LaMgCuGa2 (I-4m2) by r2SCAN meta-GGA => bare conduction-electron plasma energy Ep 4.97 eV, unscreened plasma energy (minimum over polarisation directions) 4.66 eV, lowest volume plasmon energy Ep 12.92 eV, localized surface plasmon resonance quality factor −ε1/ε2 at 633 nm 0.18, αs (opaque sample) 42 %, visible light transmission (VLT) through a 10 nm film 30 %
orthorhombic Sc2TiCo3 (Cmmm, #65) by r2SCAN meta-GGA => bare conduction-electron plasma energy Ep 4.64 eV, unscreened plasma energy (minimum over polarisation directions) 4.16 eV, lowest volume plasmon energy Ep 14.40 eV, αs (opaque sample) 49 %, visible light transmission (VLT) through a 10 nm film 19 %, bandwidth of hyperbolic dispersion 0.00 eV
trigonal Hf3AlCN (P-3m1, #164) by r2SCAN meta-GGA => bare conduction-electron plasma energy Ep 3.08 eV, unscreened plasma energy (minimum over polarisation directions) 1.86 eV, lowest volume plasmon energy Ep 17.87 eV, αs (opaque sample) 46 %, visible light transmission (VLT) through a 10 nm film 22 %, bandwidth of hyperbolic dispersion 0.00 eV
cubic NiIn4 (Im-3m, #229) by r2SCAN meta-GGA => bare conduction-electron plasma energy Ep 7.63 eV, lowest volume plasmon energy Ep 11.84 eV, localized surface plasmon resonance quality factor −ε1/ε2 at 633 nm 0.96, αs (opaque sample) 24 %, visible light transmission (VLT) through a 10 nm film 24 %, mean interband ε″ (800–2500 nm) 28
monoclinic InGa3Al (C2/m, #12) by r2SCAN meta-GGA => bare conduction-electron plasma energy Ep 7.31 eV, unscreened plasma energy (minimum over polarisation directions) 6.70 eV, lowest volume plasmon energy Ep 13.14 eV, localized surface plasmon resonance quality factor −ε1/ε2 at 633 nm 1.3, αs (opaque sample) 15 %, visible light transmission (VLT) through a 10 nm film 9 %
tetragonal Nb4W5 (I4/mmm, #139) by r2SCAN meta-GGA => bare conduction-electron plasma energy Ep 6.83 eV, unscreened plasma energy (minimum over polarisation directions) 6.48 eV, lowest volume plasmon energy Ep 14.64 eV, localized surface plasmon resonance quality factor −ε1/ε2 at 633 nm 0.16, αs (opaque sample) 34 %, visible light transmission (VLT) through a 10 nm film 19 %
orthorhombic Ba3Pd3Ga8 (Immm, #71) by r2SCAN meta-GGA => bare conduction-electron plasma energy Ep 3.26 eV, unscreened plasma energy (minimum over polarisation directions) 2.87 eV, lowest volume plasmon energy Ep 11.46 eV, localized surface plasmon resonance quality factor −ε1/ε2 at 633 nm 0.03, αs (opaque sample) 44 %, visible light transmission (VLT) through a 10 nm film 23 %
tetragonal Sc5CS4 (I4/m, #87) by r2SCAN meta-GGA => bare conduction-electron plasma energy Ep 4.57 eV, unscreened plasma energy (minimum over polarisation directions) 4.28 eV, lowest volume plasmon energy Ep 12.14 eV, αs (opaque sample) 53 %, visible light transmission (VLT) through a 10 nm film 75 %, bandwidth of hyperbolic dispersion 0.00 eV
monoclinic TaNbNiP (P21/m, #11) by r2SCAN meta-GGA => bare conduction-electron plasma energy Ep 3.51 eV, unscreened plasma energy (minimum over polarisation directions) 2.89 eV, lowest volume plasmon energy Ep 20.76 eV, αs (opaque sample) 46 %, visible light transmission (VLT) through a 10 nm film 21 %, bandwidth of hyperbolic dispersion 0.00 eV
tetragonal FeRh4CuIn2 (P4/mmm, #123) by r2SCAN meta-GGA => bare conduction-electron plasma energy Ep 4.44 eV, localized surface plasmon resonance quality factor −ε1/ε2 at 633 nm 0.06, αs (opaque sample) 41 %, visible light transmission (VLT) through a 10 nm film 19 %, bandwidth of hyperbolic dispersion 0.00 eV, mean interband ε″ (800–2500 nm) 27
orthorhombic Pd6CuAg2 (Fmmm, #69) by r2SCAN meta-GGA => bare conduction-electron plasma energy Ep 5.89 eV, unscreened plasma energy (minimum over polarisation directions) 5.37 eV, lowest volume plasmon energy Ep 7.19 eV, localized surface plasmon resonance quality factor −ε1/ε2 at 633 nm 0.65, αs (opaque sample) 31 %, visible light transmission (VLT) through a 10 nm film 27 %
LaAu4In (F-43m) by r2SCAN meta-GGA => bare conduction-electron plasma energy Ep 1.58 eV, lowest volume plasmon energy Ep 9.66 eV, localized surface plasmon resonance quality factor −ε1/ε2 at 633 nm 0.54, αs (opaque sample) 33 %, visible light transmission (VLT) through a 10 nm film 23 %, mean interband ε″ (800–2500 nm) 68